DFT results

- Sb replacing Si at the (011) twin boundary in NiSi with the MnP structure, most stable site, one solute atom per 0.66 nm²: DFT (r2SCAN) shortest Sb-Ni distance from the solute 2.42 Å, shortest Sb-Si distance from the solute 2.81 Å, Bader charge of the Sb solute 0.38 e, Voronoi volume of the Sb solute 14.5 Å³